Computed values

r2SCAN ΔSCF on HSE06+D3(BJ) geometries gives an O atom (bonded to 2 Hf at 1.93 to 1.96 Å with an angle of 139°; 3.7 Å from the defect's centre; 6.6 Å into the amorphous HfO2 from the other interface) at an O vacancy (charge 0; 6.2 Å into the amorphous HfO2 from the interface) in a stack of a-HfO<sub>2</sub> on monolayer WS<sub>2</sub> (remark: atoms' shifts narrowly missed their lab check; one small model of the interface) an E<sub>B</sub>(O 1s, with defect) − E<sub>B</sub>(O 1s, same atom without defect) of -0.09 eV.
HSE06 ΔSCF gives an O atom (bonded to 1 W at 1.77 Å and 1 In at 2.19 Å with an angle of 147°; bonded to the added W; 0.6 Å into the bixbyite In2O3 from the interface) at W on In's site with added H (charge +3; spin moment 1 μB; at the interface) in a stack of bixbyite-In<sub>2</sub>O<sub>3</sub>(001)/a-Al<sub>2</sub>O<sub>3</sub> heterostructure (remark: atoms' shifts narrowly missed their lab check; one small model of the interface; the mean of any spin-split line; includes a wider rearrangement of the stack) a core-level O 1s binding-energy shift (relative to the mean line inside the bixbyite In2O3 without the defect) of 2.03 eV.
LAK ΔSCF on r2SCAN geometries gives an O atom (of a hydroxyl; neighbours Ga at 1.84 Å (which has 4 O), Zn at 2.11 Å (5 O); H at 0.989 Å; 0.99 Å from the defect) at an O vacancy holding two H (charge +2; as one H on metal and a hydroxyl; the missing O was bonded to 2 Ga and 1 Zn; nearest metals Ga at 1.7 Å, Zn at 2.1 Å, Ga at 2.9 Å, Ga at 3.1 Å and Zn at 3.3 Å) in In-Ga-Zn oxide (amorphous, 1:2:1 metal atomic ratio) (remark: a learned potential made the glass; includes a lasting rearrangement of the glass; without the cell's charged background, about 0.2 eV higher per unit of positive charge) a ΔE<sub>B</sub>(O 1s) with respect to the pristine-film O average of 1.27 eV.
LAK ΔSCF on r2SCAN geometries predicts that an O atom (neighbours Ga at 1.84 Å (which has 4 O), Ga at 1.84 Å (4 O), Ga at 1.89 Å (5 O)) in amorphous ternary oxide containing indium and gallium in a mole ratio of 1 to 2 (melt-quench model no. 3, without defects) (remark: not checked against measurements; a learned potential made the glass) has a ΔE<sub>B</sub>(O 1s) with respect to the pristine-film O average of 1.14 eV.
HSE06 ΔSCF on r2SCAN geometries gives the O atom (of those within 4 Å) whose 1s level changes most at an O vacancy (charge +2) in InGaZnO<sub>4</sub> (amorphous, low density, 4.75 g/cm³) (remark: not checked against measurements; a learned potential made the glass; without the cell's charged background, about 0.2 eV higher per unit of positive charge; some sites aren't minima in HSE06; some sites include a lasting rearrangement of the glass) a ΔE<sub>B</sub>(O 1s) relative to the O average in the defect-free film (mean of 36 sites) of 0.55 eV, a ΔBE(O 1s) relative to the O mean in the defect-free film (min of 36 sites) of -0.28 eV, a XPS binding-energy shift of O 1s from the oxygen average in the defect-free film (highest value among 36 sites) of 1.23 eV and a relative O 1s binding energy (O mean in the defect-free film set to zero), mean across the 5 sites with 2 In + 1 Ga coordination of 0.30 eV.
HSE06 ΔSCF gives an O atom (bonded to 2 Si at 1.62 to 1.63 Å with an angle of 139°; 2.9 Å from the defect's centre; 0.7 Å into the amorphous SiO2 from the Si/SiO2 interface at the channel's upper face) at a Si dangling bond (backed by two Si and one O) with added SH (charge 0; at the Si/SiO2 interface at the channel's upper face) in a stack of HfO<sub>2</sub>/SiO<sub>2</sub>/(001) Si heterostructure (remark: atoms' shifts narrowly missed their lab check; one small model of the interface) an O 1s BE shift vs. the mean BE inside defect-free a-SiO<sub>2</sub> on the channel's top surface of -0.58 eV.
PBEsol ΔSCF on HSE06 geometries gives an O atom (bonded to 4 Hf at 2.11 to 2.36 Å; 2.7 Å from the defect's centre; 3.4 Å into the amorphous HfO2 from the interface) at an O vacancy (charge +2; 1.9 Å into the amorphous HfO2 from the interface) in a stack of amorphous HfO2 on amorphous InGaZnO4 (remark: atoms' shifts narrowly missed their lab check; one small model of the interface; includes a wider rearrangement of the stack; atoms move off their sites; the defect has rebonded away from its first site) an E<sub>B</sub>(O 1s, with defect) − E<sub>B</sub>(O 1s, same atom without defect) of 0.46 eV, an initial-state term of ΔE<sub>B</sub>(O 1s) relative to the same atom in the defect-free model of 0.38 eV and a final-state term of ΔE<sub>B</sub>(O 1s) relative to the same atom in the defect-free model of 0.08 eV.
r2SCAN ΔSCF predicts that an O atom (neighbours Ga at 1.91 Å (which has 4 O), Zn at 1.97 Å (4 O), Zn at 2.09 Å (4 O), Zn at 2.21 Å (4 O)) in amorphous ternary oxide containing gallium and zinc in a mole ratio of 1 to 2 (melt-quench model no. 5, without defects) (remark: not checked against measurements; a learned potential made the glass) has a ΔE<sub>B</sub>(O 1s) with respect to the pristine-film O average of -0.10 eV.
PBEsol ΔSCF on r2SCAN+rVV10 geometries predicts that an O atom (in a molecule with no bond to the surface; bonded to C; accepting an H bond from O) of intact adsorbed EtCOOH on α-cristobalite SiO2(101) with 2.4 OSiMe3 and 2.4 OH per nm² (coverage 0.61 per nm²) (remark: not checked against measurements; one of several forms of this termination; at best metastable, as a reacted form is lower) has a gas-phase-referenced O 1s CLS (EtCOOH, O bonded to C) of -1.10 eV.
r2SCAN ΔSCF on HSE06 geometries gives an O atom (bonded to 1 Ga at 1.89 Å and 2 In at 2.06 to 2.12 Å; 4.4 Å from the defect's centre; 4.4 Å into the amorphous InGaZnO4 from the interface) at C on O's site with added H (charge +5; 2.7 Å into the amorphous InGaZnO4 from the interface) in a stack of amorphous Al<sub>2</sub>O<sub>3</sub>/amorphous InGaZnO<sub>4</sub> heterostructure (remark: atoms' shifts narrowly missed their lab check; one small model of the interface; includes a wider rearrangement of the stack; atoms move off their sites) a ΔE<sub>B</sub>(O 1s) referenced to the average line position inside the a-InGaZnO<sub>4</sub> layer without the defect of 0.28 eV.
r2SCAN ΔSCF on HSE06 geometries gives an O atom (bonded to 1 Si at 1.64 Å, 1 Hf at 2.16 Å and 1 Zr at 2.20 Å; 3.1 Å from the defect's centre; 0.1 Å into the orthorhombic Hf0.5Zr0.5O2 from the interface) at an O vacancy with added 2 H (charge +2; at the interface) in a stack of Hf<sub>0.5</sub>Zr<sub>0.5</sub>O<sub>2</sub> (orthorhombic, (100) orientation) on SiO<sub>2</sub> (amorphous) (remark: atoms' shifts narrowly missed their lab check; one small model of the interface; the alloy is an ordered stand-in) an E<sub>B</sub>(O 1s, with defect) − E<sub>B</sub>(O 1s, same atom without defect) of 0.70 eV.
r2SCAN ΔSCF gives an O atom (neighbours Zn at 2.00 Å (which has 4 O), Zn at 2.01 Å (4 O), Zn at 2.06 Å (4 O), In at 2.06 Å (4 O); 2.26 Å from the defect) at an O vacancy (charge +2; the missing O was bonded to 2 In and 2 Zn; nearest metals Zn at 2.2 Å, In at 2.5 Å, In at 2.6 Å, Zn at 2.7 Å and Zn at 3.1 Å) in amorphous ternary oxide containing indium and zinc in a mole ratio of 1 to 2 (remark: not checked against measurements; a learned potential made the glass; without the cell's charged background, about 0.2 eV higher per unit of positive charge) a ΔE<sub>B</sub>(O 1s) with respect to the pristine-film O average of 0.65 eV.
PBEsol ΔSCF on r2SCAN+rVV10 geometries predicts that an O atom (bonded to C, and to Si of the surface) of intact adsorbed CO2 on p(2×2) asymmetric-dimer phase of clean Si<sub>0.5</sub>Ge<sub>0.5</sub>(100) (0.82 nm⁻² coverage) (remark: not checked against measurements; one random arrangement of the alloy) has a ΔBE(O 1s) vs. O bonded to C in CO<sub>2</sub>(g) of -4.83 eV.
r2SCAN ΔSCF on HSE06 geometries predicts that an O atom (bonded to 2 Ge at 1.76 Å with an angle of 125°; 4.2 Å from the defect's centre; 5.0 Å into the amorphous GeO2 from the interface) at a Ge dangling bond (backed by three O) (charge -1; 3.4 Å into the amorphous GeO2 from the interface) in a stack of GeO<sub>2</sub>-on-germanium system with (001) substrate orientation (remark: atoms' shifts narrowly missed their lab check; one small model of the interface) has an E<sub>B</sub>(O 1s, with defect) − E<sub>B</sub>(O 1s, same atom without defect) of -0.43 eV.
LAK ΔSCF on r2SCAN geometries predicts that an O atom (of a hydroxyl; neighbours Ga at 1.94 Å (which has 5 O), In at 2.36 Å (6 O); H at 0.968 Å; 0.97 Å from the defect) at interstitial H (charge -1; as a hydroxyl; nearest metals Ga at 2.4 Å, Ga at 2.7 Å, In at 2.8 Å, In at 3.0 Å and Ga at 3.1 Å) in In-Ga-Zn oxide (amorphous, 1:4:1 metal atomic ratio) (remark: a learned potential made the glass; metals trap two of the electrons, and in HSE06 such forms are almost never as stable as charge +1; without the cell's charged background, about 0.2 eV higher per unit of positive charge) has a ΔE<sub>B</sub>(O 1s) with respect to the pristine-film O average of 1.46 eV.
HSE06 ΔSCF on r2SCAN geometries gives an O atom (neighbours Ga at 1.91 Å (which has 3 O), Ga at 1.98 Å (5 O), Zn at 2.03 Å (4 O), In at 2.29 Å (6 O); 2.97 Å from the defect) at an O vacancy (charge 0; the missing O was bonded to 1 In, 1 Ga and 1 Zn; nearest metals Ga at 1.6 Å, In at 1.6 Å, Zn at 2.0 Å, In at 3.3 Å and Zn at 3.4 Å) in amorphous In-Ga-Zn oxide (In:Ga:Zn = 2:1:2) (remark: not checked against measurements; a learned potential made the glass) a ΔE<sub>B</sub>(O 1s) with respect to the pristine-film O average of 0.43 eV.
HSE06 ΔSCF on r2SCAN geometries predicts that an O atom (of a hydroxyl; neighbours Ga at 1.99 Å (which has 5 O), Ga at 2.04 Å (5 O), Ga at 2.04 Å (5 O); H at 1.011 Å; 1.01 Å from the defect) at interstitial H (charge -1; as a hydroxyl; nearest metals Ga at 2.4 Å, Ga at 2.5 Å, Ga at 2.6 Å, Ga at 2.6 Å and Ga at 2.9 Å) in amorphous Ga<sub>2</sub>O<sub>3</sub> (a-Ga<sub>2</sub>O<sub>3</sub>) (remark: a learned potential made the glass; metals trap two of the electrons; includes a lasting rearrangement of the glass; without the cell's charged background, about 0.2 eV higher per unit of positive charge) has a ΔE<sub>B</sub>(O 1s) with respect to the pristine-film O average of 0.14 eV.
LAK ΔSCF on r2SCAN geometries predicts that the O atom (of those within 4 Å) whose 1s level changes most at an O vacancy holding two H (charge 0) in amorphous In-Ga-Zn oxide (In:Ga:Zn = 1:1:2) (remark: not checked against measurements; a learned potential made the glass; some sites include a lasting rearrangement of the glass) has a ΔE<sub>B</sub>(O 1s) relative to the O average in the defect-free film (mean of 8 sites) of -0.11 eV, a ΔBE(O 1s) relative to the O mean in the defect-free film (min of 8 sites) of -0.82 eV, a XPS binding-energy shift of O 1s from the oxygen average in the defect-free film (highest value among 8 sites) of 0.34 eV and a site-to-site variation (1σ) in the O 1s core-level shift across 8 sites of 0.46 eV.
r2SCAN ΔSCF on r2SCAN+rVV10 geometries predicts that an O atom (bonded to C, and to 2 Co of the surface) of intact adsorbed tBuCOOH on adsorbate-free Co (0001) facet (1.19 nm⁻² coverage) (remark: not checked against measurements) has a core-level O 1s binding-energy shift (relative to O bonded to C in gaseous tBuCOOH, after adding the adsorbate-free surface's work function) of -0.21 eV, an initial-state part of the O 1s shift (relative to O bonded to C in gaseous tBuCOOH, after adding the adsorbate-free surface's work function) of 3.03 eV and a final-state (screening) part of the O 1s shift (relative to O bonded to C in gaseous tBuCOOH, after adding the adsorbate-free surface's work function) of -3.24 eV.
LAK ΔSCF on r2SCAN geometries predicts that an O atom (neighbours Ga at 1.79 Å (which has 4 O), Ga at 1.81 Å (5 O), Zn at 2.03 Å (4 O)) in amorphous ternary oxide containing gallium and zinc in a mole ratio of 1 to 1 (melt-quench model no. 3, without defects) (remark: not checked against measurements; a learned potential made the glass) has a ΔE<sub>B</sub>(O 1s) with respect to the pristine-film O average of -0.69 eV.
r2SCAN ΔSCF gives the H–Hf complex (H<sub>i</sub>–Hf<sub>La</sub>) in hexagonal La<sub>2</sub>O<sub>3</sub> (charge 0, on the O site with 4 La at 2.37 to 2.45 Å, atom: O with 4 La at 2.31 to 2.59 Å and 3 O at 2.86 to 2.87 Å, part of the defect) (remark: such values missed their lab check) an O 1s binding energy minus its site-averaged value in the defect-free lattice of -0.17 eV, an initial-state O 1s binding-energy shift with respect to the O site average in the pristine crystal of -0.32 eV and a final-state contribution to the O 1s core-level shift relative to the average over O sites in the perfect crystal of 0.15 eV.
HSE06 ΔSCF gives an O atom (bonded to 3 Zr at 2.04 to 2.09 Å; 2.3 Å from the defect's centre; 4.2 Å into the amorphous ZrO2 from the interface) at interstitial H (charge -1; 2.0 Å into the amorphous ZrO2 from the interface) in a stack of amorphous ZrO2 on amorphous Al2O3 (remark: atoms' shifts narrowly missed their lab check; one small model of the interface) an E<sub>B</sub>(O 1s, with defect) − E<sub>B</sub>(O 1s, same atom without defect) of -0.25 eV.
PBEsol ΔSCF on r2SCAN+rVV10 geometries gives an O atom (in C12H9Co2O6; bonded to C, and to Ru of the surface; O-C 1.28 Å, O-surface Ru 2.11 Å) of reacted dicobalt hexacarbonyl tert-butylacetylene (split into C12H9Co2O6 (on O and Ru) and H (on Ru)) on (2×2)-O_hcp/Ru(0001) at θ_O = 0.25 (0.57 nm⁻² coverage) (remark: not checked against measurements; other products may be lower) a ΔE<sub>B</sub>(O 1s) + Φ(adsorbate-free surface), relative to gaseous Co2(CO)6(HC≡CtBu), O bonded to C of -3.52 eV.
r2SCAN ΔSCF on HSE06 geometries gives an O atom (bonded to 1 Si at 1.61 Å and 2 Hf at 2.20 to 2.21 Å; 2.4 Å from the defect's centre; 0.1 Å into the amorphous SiO2 from the interface) at an O vacancy (charge 0; 0.7 Å into the monoclinic HfO2 from the interface) in a stack of m-phase HfO<sub>2</sub>(001) on an amorphous SiO<sub>2</sub> layer (remark: atoms' shifts narrowly missed their lab check; one small model of the interface; includes this model's interface dipole) a ΔE<sub>B</sub>(O 1s) relative to the average inside defect-free monoclinic HfO<sub>2</sub> of 0.96 eV.